Co3Si (P63/mmc, No. 194), uniaxially strained by -2.4% along [0001] by PET-MAD-S 1.6 (machine-learned potential) → volume 10.0 Å³/atom
Y2NiCuC (P4/mmm, No. 123) by LDA → volume 16.6 Å³/atom